Simulation summary

Ag$_4$CsKRb$_2$Te$_4$ [I4mm, tetragonal] by r2SCAN+D4 (remark: without LO-TO splitting) → ω$_{max}$(Γ) 132 cm-1
Co$_3$GaSc$_2$ [R$\bar{3}$m, rhombohedral] by HSE03 (remark: without LO-TO splitting) → ω$_{max}$(Γ) 361 cm-1
Au$_2$KNaSe$_2$ [Amm2, orthorhombic] by r2SCAN+D3(BJ) (remark: without LO-TO splitting) → ω$_{max}$(Γ) 236 cm-1
Ge$_3$Si$_2$Sr$_3$Zn [P$\bar{6}$2m, hexagonal] by MACE-MPA-0 (machine-learned potential) (remark: without LO-TO splitting) → ω$_{max}$(Γ) 217 cm-1
AgMgSn$_2$Sr [I$\bar{4}$m2, tetragonal], uniaxial strain ∥ [001]: +1.5% by DFT-HSE06 (remark: without LO-TO splitting) → ω$_{max}$(Γ) 229 cm-1
Mo$_4$Nb$_2$W$_3$ [P$\bar{3}$m1, trigonal] by HISS (remark: without LO-TO splitting) → ω$_{max}$(Γ) 271 cm-1
Co$_2$Cu$_2$In$_2$TiZr [P$\bar{4}$m2, tetragonal] by MACE-MPA-0 (machine-learned potential) (remark: without LO-TO splitting) → ω$_{max}$(Γ) 221 cm-1
Ga$_2$PoS$_4$ [I4/m, tetragonal], (001) plane strained biaxially by +2.4% by DFT-PBEsol (remark: without LO-TO splitting) → ω$_{max}$(Γ) 392 cm-1
tetragonal In₂GaAlN₄ [I4̄, no. 82] by DFT-PBEsol (remark: without LO-TO splitting) → ω$_{max}$(Γ) 670 cm-1
Ga2AlSb3 [P63mc] by DFT-PBEsol (remark: without LO-TO splitting) → ω$_{max}$(Γ) 323 cm-1
oxygen [P4$_2$/mnm, tetragonal], external pressure of 4.5 GPa by DFT (LDA) (remark: without LO-TO splitting) → ω$_{max}$(Γ) 1607 cm-1
Al$_2$GaPSb$_2$ [P3m1, trigonal] by DFT-r2SCAN (remark: without LO-TO splitting) → ω$_{max}$(Γ) 427 cm-1